DFT results

the appearance of Cl⁺ from gaseous ZrCl(OH)₂ under electron impact (co-products: Zr(OH)₂ + 2 e⁻) was studied in r2SCAN-D4//ωB97X-D3(BJ) (remark: not checked against measurements; a ground state's spin is unsure), where its thermochemical threshold energy at 0 K equals 18.49 eV.
the Ni(CO)⁻ + CO channel of dissociative attachment to Ni(CO)₂ in the gas phase was studied in CCSD(T)//ωB97X-D3(BJ) (remark: not checked against measurements), where its thermochemical threshold energy at 0 K equals 1.14 eV.
Within B2GP-PLYP-D3(BJ)//ωB97X-D3(BJ), PF₃⁻ formation via W atom loss upon electron attachment to gas-phase W(PF₃) (remark: not checked against measurements; includes a large, rough spin-orbit shift; a ground state's spin is unsure) is found to have a thermochemical threshold energy at 0 K of 1.50 eV.
Within r2SCAN-D4//ωB97X-D3(BJ), the gas-phase dissociative ionization e⁻ + Sr(OH)2 → Sr(OH) + OH⁺ + 2 e⁻ (remark: not checked against measurements) is found to have a thermochemical threshold energy at 0 K of 17.35 eV.
the gas-phase electron-impact dissociative ionization e + CHFClI → CHClI⁺ + F + 2e was studied in r2SCAN-D4//ωB97X-D3(BJ), where its thermochemical threshold energy at 0 K equals 12.45 eV.
the gas-phase dissociative ionization e⁻ + ZrCl2(OtBu) → ZrCl2 + OtBu⁺ (rearranged) + 2 e⁻ was studied in B2GP-PLYP-D3(BJ)//ωB97X-D3(BJ) (remark: not checked against measurements), where its thermochemical threshold energy at 0 K equals 11.37 eV.
the gas-phase dissociative ionization e⁻ + WO2Et2 → WO2Et + C2H5⁺ + 2 e⁻ was studied in B2GP-PLYP-D3(BJ)//ωB97X-D3(BJ) (remark: not checked against measurements), where its thermochemical threshold energy at 0 K equals 11.37 eV.
the gas-phase dissociative ionization e⁻ + TaCl4(NHMe) → TaCl3(NHMe)⁺ + Cl + 2 e⁻ was studied in ωB97M-V//ωB97X-D3(BJ) (remark: not checked against measurements), where its thermochemical threshold energy at 0 K equals 10.40 eV.
the gas-phase dissociative ionization e⁻ + ZnEtF → ZnF + C2H5⁺ + 2 e⁻ was studied in PBE0-D3(BJ)//ωB97X-D3(BJ) (remark: not checked against measurements), where its thermochemical threshold energy at 0 K equals 11.04 eV.
the gas-phase electron-impact dissociative ionization e + GeFCl₃ → GeCl₃⁺ + F + 2e was studied in r2SCAN-D4//ωB97X-D3(BJ) (remark: not checked against measurements), where its thermochemical threshold energy at 0 K equals 13.58 eV.
Within PBE0-D3(BJ)//ωB97X-D3(BJ), the ion-pair process e⁻ + FeCl₂(CO)₃ → [FeCl₂(CO)₂]⁻ + [CO]⁺ + e⁻ (gas phase) (remark: not checked against measurements; a ground state's spin is unsure) is found to have a thermochemical threshold energy at 0 K of 11.55 eV.
Within PBE0-D3(BJ)//ωB97X-D3(BJ), the gas-phase dissociative ionization e⁻ + GeH3(NMe2) → GeH3 + NMe2⁺ + 2 e⁻ (remark: not checked against measurements; a ground state's spin is unsure; the ion is taken intact, though it has a lower isomer) is found to have a thermochemical threshold energy at 0 K of 11.56 eV.
the gas-phase dissociative electron attachment e⁻ + Ta(SiMe3)Cl4 → TaCl4 + SiMe3⁻ was studied in r2SCAN-D4//ωB97X-D3(BJ) (remark: not checked against measurements), where its thermochemical threshold energy at 0 K equals 1.31 eV.
the gas-phase electron-impact dissociative ionization e + TaCl₃(OH) → TaCl₂(OH)⁺ + Cl + 2e was studied in CCSD(T)//ωB97X-D3(BJ) (remark: not checked against measurements), where its thermochemical threshold energy at 0 K equals 11.37 eV.
Within B2GP-PLYP-D3(BJ)//ωB97X-D3(BJ), the gas-phase dissociative ionization e⁻ + InMeF2 → InMeF⁺ + F + 2 e⁻ (remark: not checked against measurements) is found to have a thermochemical threshold energy at 0 K of 11.90 eV.
the gas-phase ion-pair formation e⁻ + PH(iPr) → PH⁻ + iPr⁺ + e⁻ was studied in r2SCAN-D4//ωB97X-D3(BJ) (remark: not checked against measurements), where its thermochemical threshold energy at 0 K equals 8.89 eV.
Within ωB97M-V//ωB97X-D3(BJ), electron-impact dissociative attachment of SnOI₂ gas forming SnI₂ and O⁻ (remark: not checked against measurements) is found to have a thermochemical threshold energy at 0 K of 0.98 eV.
the gas-phase dissociative electron attachment e⁻ + InCl2Br → InClBr⁻ + Cl was studied in ωB97M-V//ωB97X-D3(BJ) (remark: not checked against measurements), where its thermochemical threshold energy at 0 K equals 0.37 eV.
Within r2SCAN-D4//ωB97X-D3(BJ), electron-induced dipolar dissociation (DD) of an isolated Mo(NH₃) molecule into [NH₃]⁺ and Mo⁻ (remark: not checked against measurements; a ground state's spin is unsure) is found to have a thermochemical threshold energy at 0 K of 9.83 eV.
Within PBE0-D3(BJ)//ωB97X-D3(BJ), the dipolar dissociation (DD) channel e⁻ + TaFCl₂ → Cl⁻ + [TaFCl]⁺ + e⁻ (gas phase) (remark: not checked against measurements; a ground state's spin is unsure) is found to have a thermochemical threshold energy at 0 K of 9.19 eV.
the gas-phase ion-pair formation e⁻ + SbH2Me → SbHMe⁺ + H⁻ + e⁻ was studied in B2GP-PLYP-D3(BJ)//ωB97X-D3(BJ) (remark: not checked against measurements), where its thermochemical threshold energy at 0 K equals 10.19 eV.
the gas-phase dissociative ionization e⁻ + In(SiMe3)Cl2 → InCl2⁺ + SiMe3 + 2 e⁻ was studied in B2GP-PLYP-D3(BJ)//ωB97X-D3(BJ) (remark: not checked against measurements), where its thermochemical threshold energy at 0 K equals 11.02 eV.
Within r2SCAN-D4//ωB97X-D3(BJ), the Sr(OH)⁻ + OH channel of dissociative attachment to Sr(OH)₂ in the gas phase (remark: not checked against measurements) is found to have a thermochemical threshold energy at 0 K of 3.70 eV.
the appearance of Br⁺ from gaseous GeBr₃ under electron impact (co-products: GeBr₂ + 2 e⁻) was studied in ωB97M-V//ωB97X-D3(BJ) (remark: not checked against measurements), where its thermochemical threshold energy at 0 K equals 13.09 eV.
Within r2SCAN-D4//ωB97X-D3(BJ), the gas-phase dissociative electron attachment e⁻ + MePO3H2 → CH3PO2OH⁻ + H (parent molecule: methylphosphonic acid) (remark: not checked against measurements) is found to have a thermochemical threshold energy at 0 K of 0.84 eV.
the gas-phase ion-pair dissociation e⁻ + CH₂FCHF₂ → CHF₂CH₂⁺ (rearranged) + F⁻ + e⁻ (parent molecule: 1,1,2-trifluoroethane) was studied in B2GP-PLYP-D3(BJ)//ωB97X-D3(BJ) (remark: not checked against measurements), where its thermochemical threshold energy at 0 K equals 8.88 eV.
Within B2GP-PLYP-D3(BJ)//ωB97X-D3(BJ), the gas-phase dissociative ionization e⁻ + CF3CF2CH3 → CH3CF2⁺ + CF3 + 2 e⁻ (parent molecule: 1,1,1,2,2-pentafluoropropane) (remark: this method's mean absolute error is over its lab check's limit) is found to have a thermochemical threshold energy at 0 K of 11.72 eV.
Within PBE0-D3(BJ)//ωB97X-D3(BJ), the appearance of F⁺ from gaseous MoHF₅ under electron impact (co-products: MoHF₄ + 2 e⁻) (remark: not checked against measurements) is found to have a thermochemical threshold energy at 0 K of 20.77 eV.
Within ωB97M-V//ωB97X-D3(BJ), electron-impact dissociative attachment of SF₂Br gas forming SFBr and F⁻ (remark: not checked against measurements) is found to have a thermochemical threshold energy at 0 K of -1.27 eV.
the gas-phase ion-pair formation e⁻ + SnCl3(OtBu) → SnCl3⁻ + OtBu⁺ (rearranged) + e⁻ was studied in PBE0-D3(BJ)//ωB97X-D3(BJ) (remark: not checked against measurements), where its thermochemical threshold energy at 0 K equals 4.91 eV.
the gas-phase dissociative ionization e⁻ + Ir(OMe)2 → Ir(OMe)⁺ + OCH3 + 2 e⁻ was studied in CCSD(T)//ωB97X-D3(BJ) (remark: not checked against measurements; a ground state's spin is unsure), where its thermochemical threshold energy at 0 K equals 12.07 eV.
the gas-phase electron-impact dissociative ionization e + YBr₂(NH₂) → YBr₂⁺ + NH₂ + 2e was studied in r2SCAN-D4//ωB97X-D3(BJ) (remark: not checked against measurements), where its thermochemical threshold energy at 0 K equals 10.69 eV.